Calculated properties

[harmonic transition-state theory on optB88-vdW//rev-vdW-DF2] ring-to-chain isomerization of adsorbed C6 on Mo(110), chain-C6: a chain of bare carbon atoms, ring-C6: a ring of bare carbon atoms (remark: the same calculation in rev-vdW-DF2 missed its lab check on barriers; the saddle has no imaginary mode on a rigid slab; the barrier may be too low, as DFT didn't follow the whole path): log10 k_fwd (s⁻¹) at 200 °C = 6.2, log10 k_fwd (s⁻¹) at 300 °C = 7.5, log10 k_fwd (s⁻¹) at 400 °C = 8.4, log10(k_−1/s⁻¹), reverse step, T = 300 °C = -3.5
[harmonic transition-state theory on r²SCAN+rVV10//rev-vdW-DF2] surface reaction CHC(ads) → CH(ads) + C(ads) on Si-terminated MnP-type RhSi(011) (indexed with b < a < c) (remark: the same calculation in rev-vdW-DF2 missed its lab check on barriers): log10 k_fwd (s⁻¹) at 200 °C = -17.6, log10 k_fwd (s⁻¹) at 300 °C = -12.2, log10 k_fwd (s⁻¹) at 400 °C = -8.4, 300 °C reverse rate constant per site at unit coverages, log10(k/s⁻¹) = 1.0
[harmonic transition-state theory on rev-vdW-DF2] reaction AlCpCl* → Al(Cp)* + Cl* on Al-terminated γ-TiAl(110) (remark: this method missed its lab check on barriers): log10 k_fwd (s⁻¹) at 200 °C = 10.0, log10 k_fwd (s⁻¹) at 300 °C = 10.5, log10 k_fwd (s⁻¹) at 400 °C = 10.8, 300 °C reverse rate constant per site at unit coverages, log10(k/s⁻¹) = 12.3
[harmonic transition-state theory on optB88-vdW//rev-vdW-DF2] the reaction CH3CH* + O* → CH2CH* + OH* on Rh(111) (remark: the same calculation in rev-vdW-DF2 missed its lab check on barriers): base-10 logarithm of the per-site forward rate constant in s⁻¹ at 200 °C and unit coverages = -1.1, base-10 logarithm of the per-site forward rate constant in s⁻¹ at 300 °C and unit coverages = 1.3, base-10 logarithm of the per-site forward rate constant in s⁻¹ at 400 °C and unit coverages = 3.0, 300 °C reverse rate constant per site at unit coverages, log10(k/s⁻¹) = 3.4
[harmonic transition-state theory on optB88-vdW//rev-vdW-DF2] the reaction Ti(CH3NCH2)(N(CH3)2)Cl2* → Ti(N(CH3)2)Cl2* + CH3NCH2* on N/Ti-terminated TiN(100) (remark: the same calculation in rev-vdW-DF2 missed its lab check on barriers): log10 k_fwd (s⁻¹) at 200 °C = 2.2, log10 k_fwd (s⁻¹) at 300 °C = 4.2, log10 k_fwd (s⁻¹) at 400 °C = 5.7, 300 °C reverse rate constant per site at unit coverages, log10(k/s⁻¹) = 11.8
[harmonic transition-state theory on r²SCAN+rVV10//rev-vdW-DF2] SiCl2CH3* → CH3* + SiCl2* on Si-terminated Mo3Si(110) (remark: the same calculation in rev-vdW-DF2 missed its lab check on barriers): log10 k_fwd (s⁻¹) at 200 °C = 1.1, log10 k_fwd (s⁻¹) at 300 °C = 3.1, log10 k_fwd (s⁻¹) at 400 °C = 4.5, 300 °C reverse rate constant per site at unit coverages, log10(k/s⁻¹) = 4.6
[harmonic transition-state theory on RPBE//rev-vdW-DF2] surface reaction SiHN(CH3)2* → SiN(CH3)2* + H* on the Si-terminated PtSi(011) surface (axes b < a < c): log10 k_fwd (s⁻¹) at 200 °C = 7.5, log10 k_fwd (s⁻¹) at 300 °C = 8.5, log10 k_fwd (s⁻¹) at 400 °C = 9.2, 300 °C reverse rate constant per site at unit coverages, log10(k/s⁻¹) = 6.5
[harmonic transition-state theory on r²SCAN+rVV10//rev-vdW-DF2] Al(CH2CHCH2)(N(CH3)2)(a) → Al(CH2CHCH2)(a) + N(CH3)2(a) on mixed Al/Ir-terminated IrAl (110) (remark: the same calculation in rev-vdW-DF2 missed its lab check on barriers): log10 k_fwd (s⁻¹) at 200 °C = 2.3, log10 k_fwd (s⁻¹) at 300 °C = 4.4, log10 k_fwd (s⁻¹) at 400 °C = 5.8, 300 °C reverse rate constant per site at unit coverages, log10(k/s⁻¹) = 9.7
[harmonic transition-state theory on r²SCAN+rVV10//rev-vdW-DF2] the reaction Ru(acac)2(CO)2* + O* → Ru(acac)2(CO)* + CO2* on Ru(0001), acac: acetylacetonate (remark: the same calculation in rev-vdW-DF2 missed its lab check on barriers; only an estimate, as no saddle converged): base-10 logarithm of the per-site forward rate constant in s⁻¹ at 200 °C and unit coverages = -2.6, base-10 logarithm of the per-site forward rate constant in s⁻¹ at 300 °C and unit coverages = 0.1, base-10 logarithm of the per-site forward rate constant in s⁻¹ at 400 °C and unit coverages = 2.0, 300 °C reverse rate constant per site at unit coverages, log10(k/s⁻¹) = -0.8
[harmonic transition-state theory on optB88-vdW//rev-vdW-DF2] CH3NH* → CH3* + NH* on Si-terminated TaSi2(10-12) (remark: the same calculation in rev-vdW-DF2 missed its lab check on barriers; the surface itself rearranges): log10 k_fwd (s⁻¹) at 200 °C = -6.7, log10 k_fwd (s⁻¹) at 300 °C = -3.1, log10 k_fwd (s⁻¹) at 400 °C = -0.5, 300 °C reverse rate constant per site at unit coverages, log10(k/s⁻¹) = -10.6
[harmonic transition-state theory on optB88-vdW//rev-vdW-DF2] the reaction CH3N(C)CHCN(CH2)CH3* + O* → CH3N(C)CHCN(CH)CH3* + OH* on Co(0001) (remark: the same calculation in rev-vdW-DF2 missed its lab check on barriers): base-10 logarithm of the per-site forward rate constant in s⁻¹ at 200 °C and unit coverages = 2.4, base-10 logarithm of the per-site forward rate constant in s⁻¹ at 300 °C and unit coverages = 4.3, base-10 logarithm of the per-site forward rate constant in s⁻¹ at 400 °C and unit coverages = 5.6, 300 °C reverse rate constant per site at unit coverages, log10(k/s⁻¹) = 4.7
[harmonic transition-state theory on rev-vdW-DF2] the reaction Ir(CH2CHCH2)3* → Ir(CH2CHCH2)2(CH2CCH2)* + H* on Ir(211) (remark: this method missed its lab check on barriers): log10 k_fwd (s⁻¹) at 200 °C = 1.6, log10 k_fwd (s⁻¹) at 300 °C = 3.5, log10 k_fwd (s⁻¹) at 400 °C = 4.9, 300 °C reverse rate constant per site at unit coverages, log10(k/s⁻¹) = -5.5, log10 of the probability of reaction per surface impingement from the gas at 300 °C = 0.0